We ran RPBE on Sn at the Σ7 (0001) twist grain boundary in hcp Ru (0.75 solute atoms per nm²) (remark: the same calculation in r2SCAN missed its lab check) and found that its ΔE_seg of the lowest-energy segregation site vs. the most stable bulk Ru site (negative = favourable) is -0.72 eV.